Formula, Symmetry, System, Method, Result
LaAuO2, R-3m, -, MACE-MPA-0 (machine-learned potential), lowest ω_opt(Γ) (< 0 if imaginary) 77.01 cm^-1
TlZnCsF4, "I4mm, No. 107", "uniaxial ε_[001] = +3%, ε⊥ = 0", HISS+SOC, theoretical Eg (direct) 5.780 eV
Ni2AuAg, Fm-3m, on the lattice of Ni2AuSn, r2SCAN meta-GGA, ⟨dNN⟩ 2.658 Å; average distance from the Ag site to its 8 nearest neighbors 2.658 Å
Ti2CSi, "P63/mmc, No. 194", "(0001) biaxial strain, ε∥ = +1.5%, ε⊥ = 0", DFT (PBEsol), lowest ω_opt(Γ) (< 0 if imaginary) 117.3 cm^-1